First-principles data

Compound; Symmetry; Case; Method; Remark; Defect formation enthalpy ΔH_f [eV]
VNi3Se4; P-43m; neutral N interstitial, 32-atom cell, from the pure elements; LDA; doubtful: it includes the strain energy of another functional's geometry; 0.43